At the ωB97X-D3(BJ) level, the reactant complex of the gas-phase ligand exchange Pt(CH2CHCH2)2 + AlH3 → PtH(CH2CHCH2) + AlH2(CH2CHCH2) (singlet) shows a Pt-C distance (bond that the reaction breaks) of 2.14 Å, a Pt-C Mayer bond order (bond that the reaction breaks) of 1.71, a Al-H distance (bond that the reaction breaks) of 1.60 Å, a Al-H Mayer bond order (bond that the reaction breaks) of 0.93, a Pt-H distance (bond that the reaction forms) of 3.26 Å and a Pt-H Mayer bond order (bond that the reaction forms) of 0.00.
According to ωB97X-D3(BJ), the transition state of the gas-phase protolysis Pt(CH3)(OH)(CO)2 + H2O → Pt(OH)2(CO)2 + CH4 (singlet path) has a Pt-C distance (breaking bond) of 2.44 Å, a Pt-C Mayer bond order (breaking bond) of 0.39, a H-O distance (breaking bond) of 1.26 Å, a H-O Mayer bond order (breaking bond) of 0.44, a Pt-O distance (forming bond) of 2.23 Å and a Pt-O Mayer bond order (forming bond) of 0.36.
At the ωB97X-D3(BJ) level, the transition state of the gas-phase ligand exchange Pt(CH3)2(cod) + Al(CH3)2Cl → Pt(CH3)(cod)Cl + Al(CH3)3 (singlet path; cod: 1,5-cyclooctadiene) shows a Pt-C distance (breaking bond) of 2.79 Å, a Pt-C Mayer bond order (breaking bond) of 0.21, a Al-Cl distance (breaking bond) of 2.33 Å, a Al-Cl Mayer bond order (breaking bond) of 0.58, a Pt-Cl distance (forming bond) of 2.43 Å and a Pt-Cl Mayer bond order (forming bond) of 0.45.